Crystal & Case & Functional & Remark & Threshold recoil energy [eV] & Ratio of the threshold recoil energy to the frozen-atom removal energy \\
\hline
β-Si3N4(0001) with 6.0 Si-H and 6.0 NH per nm² & recoil ejection of H from the surface, PKA: outermost H with 1 H–Si bond to the surface, direction: outward normal, cell: 1.50 nm², temperature: 0 K & r²SCAN molecular dynamics & not checked against measurements & 4.22 & 1.03 \\
bare Re(0001) & recoil ejection of Re from the surface, kick along the outward normal to the Re atom, which has 9 Re-Re bonds to the surface and is outermost, 0.79 nm² cell at 0 K & r²SCAN molecular dynamics & this method missed its lab check on differences between elements' cohesive energies & 11.0 & 1.06 \\